Formula & Space group & Theory & Bulk modulus B$_{0}$ [GPa] & lab value \\
\hline
LaOs2Cd2C & P4/mmm & PET-OMAD-S (machine-learned potential) & 158 & - \\
At$_{2}$Cl$_{2}$Cs$_{2}$Sn & I4/mmm, No. 139 & GGA-PBEsol & 15 & - \\
Pb$_{3}$Se$_{2}$Sn$_{2}$Te$_{3}$ & C2/m, No. 12 & r2SCAN meta-GGA & 46 & - \\
MnCo2Al3 & I4/mmm & GGA-PBEsol & 178 & - \\
MnRhTe & F-43m, No. 216 & GGA-PBEsol & 129 & - \\
Co$_{8}$CrTiW$_{2}$ & P3m1, No. 156 & MACE-MPA-0 (machine-learned potential) & 197 & - \\
CaCuBi & P4/nmm & GGA-PBEsol & 50 & - \\
GeIn$_{2}$O$_{6}$Zn & R3, No. 146 & SevenNet-l3i5+D3(BJ) (machine-learned potential) & 140 & - \\
NiPdSi & P4/nmm, No. 129 & GGA-PBEsol & 209 & - \\
Cd$_{2}$SeTe$_{3}$Zn$_{2}$ & Amm2, No. 38 & MACE-MPA-0 (machine-learned potential) & 42 & - \\
Ge$_{2}$Mo$_{2}$Nb & P4/mbm, No. 127 & SevenNet-l3i5 (machine-learned potential) & 178 & - \\
Ca$_{2}$O$_{4}$V & I4/mmm, No. 139 & r2SCAN meta-GGA & 163 & - \\
TaV2CrN4 & R3m & PET-OMat-S (machine-learned potential) & 260 & - \\
Cu$_{2}$GeMgS$_{2}$Se$_{2}$ & C2, No. 5 & MACE-MPA-0 (machine-learned potential) & 62 & - \\
Co$_{2}$Fe$_{9}$Mn & P4/mmm, No. 123 & MEAM (force field) & 185 & - \\
Cs$_{5}$KP$_{2}$ & P-6m2, No. 187 & SevenNet-0 (machine-learned potential) & 13 & - \\
CrNi$_{6}$Ti & Pmm2, No. 25 & PET-OMat-S (machine-learned potential) & 194 & - \\
P$_{4}$PdSi$_{3}$ & I-42m, No. 121 & SevenNet-l3i5 (machine-learned potential) & 86 & - \\
AuCaLi$_{3}$ & I4mm, No. 107 & GGA-PBEsol & 22 & - \\
Bi$_{3}$O$_{2}$Sr$_{7}$ & I4/mmm, No. 139 & r2SCAN meta-GGA & 36 & - \\
Ba2SnAs2 & Immm & MACE-MPA-0 (machine-learned potential) & 38 & - \\
Ta & Pm-3n, No. 223 & SevenNet-l3i5 (machine-learned potential) & 178 & Ta (Im-3m): bulk modulus = 200 GPa (298 K, isothermal) \\
Bi$_{2}$Mg$_{7}$ & P-31m, No. 162 & PET-MAD-S 1.6 (machine-learned potential) & 44 & - \\
K$_{4}$O$_{4}$Th & C2/m, No. 12 & GGA-PBEsol & 30 & - \\